Computed values

1. Ti5Si4 (001) [P4_12_12]/HgCdTe2 (001) [P-4m2] [zincblende (100)]: r2SCAN+rVV10 with HSE06 band edges (remark: this method failed a lab check: a barrier's change between two metals on one substrate) electron injection barrier 0.01 eV, hole injection barrier 0.42 eV